ωB97X-D3(BJ) predicts that the gas-phase conversion of Ta(OH)2I3 to Ta(OH)3I2 via protonolysis by H2O with release of HI has a length of the newly formed Ta–O bond in the first product of 1.88 Å, a Mayer bond order of the new Ta-O bond in the first product of 1.24, a charge on Ta in the first product from Hirshfeld population analysis of 0.68 e, a r(H–I) for the bond formed in the second product of 1.61 Å and a Mayer bond index for the H-I bond formed in the second product of 0.99.
B3LYP-D4/C-PCM gives aqueous Si-O scission with F⁻ as the etching species (Si(OSiH3)F2-OSiH3 cluster for SiO2) (6 extra explicit H2O, [etchant] = 1 M, associative pathway) (remark: this method missed its lab check) a ΔG at 25 °C from the lower to the upper of the two points defining the ωB97M-V barrier of 41.4 kJ mol⁻¹.
DFT (PBEsol) gives the band of the antisymmetric C-H stretch of CH3 bonded to N (the lower in wavenumber of 2 such; 3 modes per cell) at the reacting site after the step N-H* + Hf(NEtMe)4 → N-Hf(NEtMe)3* + HNEtMe on (NH2 + H)/Si(100)-(2×1) with one pair on every dimer and all pairs oriented alike along the row (1.2 nm² surface cell) (remark: the product may have lower forms) an avg. bond length (stretching bonds) of 1.112 Å.
PBEsol on HSE06 geometries gives a Vac_Ge-F_O pair in quartz-type germanium dioxide (charge 0, spin 1/2, about C1 symmetry, nucleus: O with 1 O at 1.45 Å and 1 Ge at 1.81 Å, part of the defect, 2.86 Å from the atom with the most spin) an isotropic hyperfine interaction with the oxygen-17 nucleus of -14.6 MHz, an axial component of the ¹⁷O hyperfine tensor, (A∥ − A_iso)/2 of -17.1 MHz, a ¹⁷O nuclear quadrupole coupling e²Qq/h of -16.6 MHz and an integrated spin magnetization in the atom's Voronoi volume of 0.101 electrons.
DFT (r2SCAN) gives a Zn atom (with a share of the trapped electrons; neighbours O at 1.96, 1.98 and 1.99 Å; nearest metal Zn at 2.34 Å; 4.86 Å from the defect) at interstitial H (charge -1; as a hydroxyl; nearest metals Zn at 2.3 Å, Zn at 2.3 Å, Zn at 2.6 Å, In at 2.6 Å and In at 2.6 Å) in amorphous In-Zn mixed oxide with a molar In-to-Zn ratio of 1:5 (remark: such values missed their lab check; a learned potential made the glass; metals trap two of the electrons, and in HSE06 such forms are almost never as stable as charge +1) a ⁶⁷Zn NQCC (C_Q) of 9.0 MHz and a quadrupole asymmetry parameter η of 0.89.
PBEsol on HSE06 geometries gives the point defect Mn_La in A-lanthanum oxide (charge -1, spin 5/2, about C3v symmetry, nucleus: O with 1 Mn at 2.08 Å and 3 La at 2.41 to 2.48 Å, 2.08 Å from the atom with the most spin, mean of 3 alike) an isotropic hyperfine interaction with the oxygen-17 nucleus of -3.52 MHz, an axial component of the ¹⁷O hyperfine tensor, (A∥ − A_iso)/2 of 0.47 MHz, a ¹⁷O nuclear quadrupole coupling e²Qq/h of -1.71 MHz and an integrated spin magnetization in the atom's Voronoi volume of 0.090 electrons.
rev-vdW-DF2//r2SCAN+rVV10 gives the reaction NH3(g) → NH2* + H* (dissociative adsorption; NH2 goes to the Ga atom and H to the N atom) at two bonded surface atoms (bare Ga and bare N) on clean GaN(10-10), with one Si atom in the nearest like top site that isn't bonded to the site (1.32 nm² cell) (remark: not checked against measurements) a product energy referenced to the separated reactants of -1.91 eV.
hybrid DFT (HSE06) predicts that a Mn_Ga-Cd_Ga pair in hexagonal gallium nitride (charge +1, spin 1, about Cs symmetry, nucleus: N with 1 Mn at 1.74 Å, 2 Ga at 2.01 Å and 1 Cd at 2.28 Å, 1.74 Å from the atom with the most spin) has a site-projected net spin of p character (PAW sphere) of -0.058 electrons.
r2SCAN molecular dynamics predicts that the recoil ejection of HfF2 from the surface of a-HfO2 carrying 6.7 OH nm⁻², 3.3 nm⁻² of which were then replaced by F (HfF2 with its shared ligands kicked outward normal to the surface, its Hf bonded to 4 surface O atoms and its F atoms making 1 bonds to surface Hf, Hf 1.91 Å under the uppermost atom, 1.19 nm², 0 K) (remark: not checked against measurements; may be off, as the trajectory didn't conserve energy well; a learned potential made the glass; the threshold for a recoil of one of its atoms alone could be quite different) has a threshold kick energy for the Hf to escape as HfF2(OH)2 of 13.5 eV.
LDA on r2SCAN+rVV10 geometries predicts that a freestanding AlN thin film with (0001) orientation and 7 cation layers derived from the wurtzite structure (P63mc) (2×2 cell of 33 Å², terminated by 3 OH⁻ (positive face) and 3 H⁺ (negative face), with 1 Al replaced by La in the surface cation layer at the negative face) (remark: not checked against measurements; includes a lasting rearrangement of the host) has a solution energy (taking up rock-salt LaN and giving off wurtzite AlN) of 1.407 eV per La.
DFT (PBEsol) gives manganese substituting for nickel at the Σ5 (210)[001] symmetric tilt grain boundary in fluorite NiSi2 (one impurity atom per 1.30 nm²) (remark: not checked against measurements) an impurity segregation energy at the most favourable site with respect to a substitutional lattice site in bulk NiSi2 (negative = exothermic) of 0.11 eV.
LAK on r2SCAN geometries predicts that an O atom (bonded to 3 Ga at 1.83 to 1.89 Å) in non-crystalline In–Ga–Zn oxide with [In]:[Ga]:[Zn] = 2:3:1 (pristine structure from quench run 8) (remark: such values missed their lab check; a learned potential made the glass) has a ¹⁷O quadrupolar coupling constant C_Q of 5.48 MHz.
DD-r2SCAN predicts that a H_i-Si_N pair in β-silicon nitride (3-fold Si-coordinated N site, mean distance 1.74 Å, total magnetic moment 1 μB for q = +1 and 0 μB for q = 0) (remark: one charge is never the lowest (negative U); such values missed their lab check) has a classical (Franck-Condon) emission energy for radiative electron capture at charge +1 of 3.54 eV, a vertical absorption energy for exciting an electron from the defect at charge 0 to the conduction band of 6.31 eV, a vertical emission energy for recombination of a valence band hole with the defect in charge state 0 of 0.64 eV and a vertical valence-band-to-defect transition energy, initial charge +1 of 3.41 eV.
HISS gives a Vac_C-Si_C pair in 4H-silicon carbide (C(k) and C(k) sites, total magnetization 0 μ_B (q = +2) and 1 μ_B (q = +1)) a ΔQ (+2/+1) of 1.89 amu^½ Å and a largest single-atom relaxation between charge states +2 and +1 of 0.25 Å.
DFT (r2SCAN) gives one impact of a neutral 50 eV Ar atom on clean (0001) surface of ruthenium (launched straight down at a 0 K slab, toward a spot 0.1 Å from the highest Ru atom, on a line 0.10 Å from a top Ru and 1.48 Å from another Ru 2.0 Å below the top) (remark: not checked against measurements; one trajectory, not a mean) a total-energy difference, final state (relaxed slab, departed species at rest) minus initial state (undisturbed slab, free projectile) of 7.92 eV.
r2SCAN+rVV10 predicts that a surface O atom (bonded to H and 2 Ti; level with the adsorbate-free surface's top heavy atom) beside reacted HCOOH (split into CHO2 (on Ti) and H (on O)) on bare rutile TiO2(110) (coverage 0.87 per nm²) (remark: other products may be lower) has an interatomic distance between bonded O and H atoms of 0.96 Å, a length of the shortest oxygen–titanium bond of 2.01 Å and a max. O-Ti bond distance of 2.03 Å.